DFT results

Within r²SCAN+SOC, BiIrS [P213] is found to have a band gap Eg including spin-orbit coupling (r2SCAN) of 0.78 eV.
Within r2SCAN meta-GGA, MgSn [R-3m] is found to have an E_f of -0.09 eV atom⁻¹.
K₂P₂O₅F₂ [C2/c] was studied in r2SCAN meta-GGA, where its electron effective mass equals 0.57 m0.
ScRuPdSn [F-43m] was studied in r2SCAN meta-GGA, where its net magnetization equals 0.04 μ_B/atom.
Within r2SCAN meta-GGA, tin-119 Mössbauer spectra of La₄NiSn₂ [P2₁/m] is found to have a mean IS (vs. CaSnO₃ or SnO₂) of 1.87 mm/s.
Within r2SCAN meta-GGA, Sc4ZrNi [P4/mmm] is found to have a principal component of the electric field gradient at the zirconium site of 0.61 ×10²¹ V/m², an EFG asymmetry parameter η at the Zr site of 0.00, a magnitude of CQ(Zr) of 2.61 MHz, a highest pure quadrupole resonance frequency of zirconium of 0.784 MHz, a principal component of the electric field gradient at the nickel site of 1.27 ×10²¹ V/m² and an EFG asymmetry parameter η at the Ni site of 0.00.
Y₄Ag₂GaAl [R3̄m] was studied in r2SCAN meta-GGA, where its unscreened Drude ħω_p equals 2.78 eV, its energy of the lowest-lying plasmon equals 5.11 eV, its −ε′/ε″ (633 nm) equals 0.07, its αs (opaque sample) equals 48 %, its visible transmittance T_vis at a film thickness of 10 nm equals 30 % and its width of the hyperbolic frequency range equals 0.00 eV.
Within r2SCAN meta-GGA, Cu5Ge2 [R-3m] is found to have a mean Bader basin volume V_Bader of Cu of 12.5 Å³ and a mean Bader basin volume V_Bader of Ge of 15.9 Å³.
Within r2SCAN meta-GGA, BaRhGa₂ [Pmmn] is found to have an average Bader charge of Ba of 1.17 e, an average Bader charge of Rh of -1.11 e and an average Bader charge of Ga of -0.03 e.
C₂H₄Cl₂Pt [P1̄] was studied in r²SCAN+rVV10, where its occupied Cl 3p band centre relative to the VBM equals -2.65 eV.
Pd3Pt4In2 [C2/m] was studied in r2SCAN meta-GGA, where its free-carrier plasma frequency equals 4.67 eV, its √⟨v_F²⟩ equals 5.19 ×10⁵ m/s, its figure of merit ρ0λ equals 12.7 ×10⁻¹⁶ Ω m², its plasma frequency along the direction where it is lowest equals 4.23 eV, its highest plasma frequency ωp in any direction equals 5.31 eV and its resistivity scaling figure of merit ρλ for the best axis equals 10.7 ×10⁻¹⁶ Ω m².
Within r²SCAN+U+rVV10, K2CuMnBr6 [I4/m] is found to have an electron effective mass of 0.80 m0.